- a-Si3N4 slab terminated by NH2 (4.3 nm⁻²) and NH (4.3 nm⁻²), reaction N-H* + Ru(EtCp)2 → N-Ru(EtCp)* + EtCpH (Ru(EtCp)2 = bis(ethylcyclopentadienyl)ruthenium) at a full inhibitor layer of HCOOH (bound by HCOOH + NH2* → CHO2* + NH3; 4.3 per nm²), 10 Pa gas pressure, 1.16 nm² cell: transition-state theory on rev-vdW-DF2//r2SCAN+rVV10 (remark: not checked against measurements; its edge-sharing tetrahedra may be unusually reactive; one patch of a glass that a learned potential made; the slab has a lower form; with estimated vibrations) log10 of the net turnover frequency in s⁻¹ at 150 °C, neglecting competing reactions -22.7, log10 of the net turnover frequency in s⁻¹ at 250 °C, neglecting competing reactions -18.7, log10 of the net turnover frequency in s⁻¹ at 350 °C, neglecting competing reactions -15.9
- Si(100)-(2×1) with Cl-Si-Si-Cl surface dimers (one Cl per dimer atom), Ge2H6 adsorbed, lateral cell area: 1.18 nm²: optB88-vdW//r2SCAN+rVV10 (remark: not checked against measurements) molecular adsorption energy (negative if bound) -0.34 eV